DFT results

When CsIrF6 [R-3m] is calculated with WC, the total magnetic moment per atom is 0.25 μB per atom.